- the gas-phase reaction P(iBu)Cl2 → PCl2 + iBu: a collision-limit estimate on r2SCAN-D4//PBE0-D3(BJ) (remark: not checked against measurements) common logarithm of an upper bound on the high-pressure-limit rate constant in s⁻¹ at 200 °C -8.6, common logarithm of an upper bound on the high-pressure-limit rate constant in s⁻¹ at 300 °C -3.6, common logarithm of an upper bound on the high-pressure-limit rate constant in s⁻¹ at 400 °C -0.1
- Al-Ni-Sc compound Al₂NiSc (Cmcm, orthorhombic): HSE06 (remark: not checked against measurements) ballistic conductance per unit area across the (001) plane 0.355 ×10¹⁵ S/m², ballistic conductance per unit area across the (100) plane 0.550 ×10¹⁵ S/m², ballistic conductance per unit area across the (010) plane 0.415 ×10¹⁵ S/m², ballistic conductance per unit area across the (110) plane 0.558 ×10¹⁵ S/m², ballistic conductance per unit area across the (101) plane 0.505 ×10¹⁵ S/m², ballistic conductance per unit area across the (011) plane 0.411 ×10¹⁵ S/m²
- elementary step CH₃CHCHC* + * → CH₂CHCHC* + H* on θ-CuAl₂(001) with Al termination: RPBE//rev-vdW-DF2 energy barrier for the surface reaction from the adsorbed initial state 1.17 eV
- transition state of the gas-phase ligand exchange MoO2(acac)2 + AlH3 → MoH(O)2(acac) + AlH2(acac), singlet path; acac: acetylacetonate: ωB97X-D3(BJ) incipient Al–O bond distance 2.45 angstrom, Mayer bond order of the developing aluminum–oxygen bond 0.11
- CrO(OH)⁻ + O dissociation channel of electron attachment to an isolated CrO₂(OH) molecule: r2SCAN-D4//ωB97X-D3(BJ) (remark: not checked against measurements) 0 K thermochemical limit for the reaction 4.18 eV
- zinc-blende GeSi, germanium-site sodium: HSE06 (remark: a further charge may be stable) max. stable charge state q 0.00 e, lowest stable charge state -2 e
- a-In–Ga–Zn–O with cation ratio In:Ga:Zn = 3:1:1, O atom (bonded to 1 In, 2 Ga and 1 Zn at 1.87 to 2.61 Å), melt-quench model no. 3, without defects: r²SCAN (remark: such values missed their lab check; a learned potential made the glass) C_Q(¹⁷O) 4.43 MHz, η (EFG) 0.17
- wurtzite ZnO, zinc-site tin adjacent to an oxygen-site vacancy, q = +2: r²SCAN (remark: such values missed their lab check, which had only other elements) initial-state contribution to the Zn 2p XPS binding-energy shift from the pristine crystal, averaged over 2 atoms 2.6 Å from the defect centre 1.81 eV, Zn 2p initial-state CLS (binding-energy scale, perfect-crystal reference) of one atom at a distance of 2.7 Å from the defect centre 1.73 eV, Zn 2p initial-state CLS (binding-energy scale, perfect-crystal reference) of one atom at a distance of 3.2 Å from the defect centre 0.98 eV
- Sb_2 cluster on the clean distorted cubic TaN(100) surface, minimum-energy surface-parallel geometry: PBEsol (remark: a soft, vacancy-free slab, unlike the real crystal) shortest intracluster Sb–Sb distance 2.85 angstrom, shortest adsorbate–Ta(surface) distance 2.92 angstrom, sum of the Bader charges of the cluster atoms -0.69 e, sum of the Hirshfeld spin moments of the cluster atoms 0.0 μB, cluster–support adhesion energy, E_adh (gas-phase cluster fixed in the adsorbed geometry as reference, positive for binding) 4.21 eV
- 4H-SiC, carbon-site chlorine, 4H polytype, charge 0, spin 1/2, on the hexagonal site of C, about Cs symmetry, nucleus: Si with 4 C at 1.88 to 1.91 Å and 1 Si at 2.64 Å, 2.64 Å from the atom with the most spin, mean of 2 alike: HSE06 (remark: the isotropic part lacks core polarization) isotropic ²⁹Si hyperfine parameter A_iso -21.5 MHz, anisotropic ²⁹Si hyperfine constant b (A∥ = a + 2b) -1.19 MHz
- clean W(110), bis(cyclopentadienyl)dimethylhafnium adsorbed on a full inhibitor layer of ethanol (bound by EtOH → C2H5O* + ½ H2; 6.7 per nm²), in-plane cell area 1.48 nm²: rev-vdW-DF2//r2SCAN+rVV10 (remark: not checked against measurements) molecular E_ads, negative for exothermic adsorption -0.54 eV
- amorphous In-Ga-Zn oxide (In:Ga:Zn = 4:2:3), O atom (bonded to 4 In; 3.91 Å from the defect) at interstitial H (charge -1; as H on metal; nearest metals In at 2.0 Å, In at 2.0 Å, In at 2.3 Å, Zn at 3.0 Å and Zn at 3.0 Å): r²SCAN (remark: such values missed their lab check; a learned potential made the glass; usually not the lowest form at this charge; includes a lasting rearrangement of the glass) C_Q(¹⁷O) 2.26 MHz, η (EFG) 0.36
- hafnium zirconium oxide HfZrO₄ (Pc, monoclinic), interstitial hydrogen atom adjacent to an oxygen interstitial, polar orthorhombic phase, alternating Hf and Zr (001) planes, +1 charge state, 3-fold coordinated O site, C1 symmetry: HSE06 at r2SCAN's lattice H–O bond length at the defect 0.966 angstrom, d(H···O) from the defect H to the closest acceptor it faces 2.118 angstrom, O–O bond length at the defect 1.418 angstrom
- amorphous MoO3 with 4.1 OH per nm² (a model of molybdenum's native oxide), reaction O-H* + Ru(EtCp)2 → O-Ru(EtCp)* + EtCpH (Ru(EtCp)2 = bis(ethylcyclopentadienyl)ruthenium), 1.46 nm² cell: r2SCAN+rVV10 (remark: this method missed its lab check on barriers; an electron probably moves on adsorption; its electronic state is in doubt; one patch of a glass that a learned potential made; the adsorbed molecule is an ion) reaction barrier from the adsorbed state 1.35 eV
- Si dangling bond (backed by two O and one Ge) near the interface of SiO2 on Ge(001), 1.1 Å into the amorphous SiO2 from interface 2, total charge +1, reaction: Si-H + H on an anion → bare Si + H2: r²SCAN (remark: one path at one site in one model; the bonds that change differ from those named; the same calculation in HSE06 missed its lab check) relative energy of the transition state (zero: isolated neutral dangling bond + gaseous H₂ + hole at the top of the Ge valence band) 0.17 eV, energy of the final state with respect to the bare neutral dangling bond, a free H₂ molecule and a hole at the germanium valence band maximum -1.07 eV
- gaseous Ir(OMe), name: methoxoiridium: CCSD(T)//ωB97X-D3(BJ) (remark: not checked against measurements; a ground state's spin is unsure) adiabatic electron affinity EA_ad 1.44 eV
- single Ir adatom on Ir(111) with 25% of the surface-layer atoms replaced by Ru: transition-state theory on RPBE with r2SCAN+rVV10's prefactor (remark: not checked against measurements; the added element's arrangement is assumed) surface-diffusion hop rate per path, lowest-barrier direction, 25 °C 250000 s⁻¹, surface-diffusion hop rate per path, lowest-barrier direction, 100 °C 6.3e+06 s⁻¹, surface-diffusion hop rate per path, lowest-barrier direction, 250 °C 2.5e+08 s⁻¹, surface-diffusion hop rate per path, lowest-barrier direction, 400 °C 1.9e+09 s⁻¹
- the gas-phase dissociative electron attachment e⁻ + ZnMe(nPr) → Zn(nPr)⁻ + CH3: ωB97M-V//ωB97X-D3(BJ) (remark: not checked against measurements) 0 K thermochemical limit for the reaction 2.28 eV
- CH4 adsorbed on Si-terminated Mo5Si3(110): rev-vdW-DF2 (remark: this method missed its lab check) energy of adsorption (negative = exothermic) -0.15 eV
- the gas-phase dissociative ionization e⁻ + TeCl(NCO) → Te(NCO)⁺ + Cl + 2 e⁻: CCSD(T)//ωB97X-D3(BJ) (remark: not checked against measurements) 0 K thermochemical limit for the reaction 11.27 eV
- near-interface V_N, Si₃N₄ on the polar faces of GaN, a-Si₃N₄/GaN(000-1) N-face, interface 2, 5.3 Å into the a-Si₃N₄, site bonded to 3 Si: r²SCAN (remark: one site in one model; includes a wider rearrangement of the stack; the defect moves or rebonds away from this site; the same calculation in HSE06 missed its lab check) effective Hubbard correlation energy U of the defect at charge +1 0.97 eV, effective Hubbard correlation energy U of the defect at charge 0 0.50 eV
- amorphous InGaZnO4, O atom (bonded to 1 In and 2 Zn; 3.10 Å from the defect) at interstitial H (charge +1; as a hydroxyl; nearest metals Zn at 2.4 Å, Zn at 2.5 Å, Zn at 2.5 Å, In at 2.7 Å and Ga at 2.9 Å): r²SCAN (remark: not checked against measurements; a learned potential made the glass; without the cell's charged background, about 0.2 eV higher per unit of positive charge; with the core hole its sign may differ) O 1s XPS binding energy shift (initial-state approximation) referenced to the mean of all O sites in the defect-free film -0.60 eV, initial-state ΔBE(O 1s) vs. the same atom without the defect 0.09 eV
- gas-phase bond cleavage in CoClBr⁻ yielding CoCl + Br⁻: ωB97M-V//ωB97X-D3(BJ) (remark: not checked against measurements) dissociation energy at 0 K 2.88 eV
- Mn substituting for Ru at the Σ3 (111)[1-10] symmetric tilt grain boundary in CsCl-type RuAl, solute coverage 3.24 atoms/nm²: PBEsol magnetic moment of the Mn impurity 2.39 μB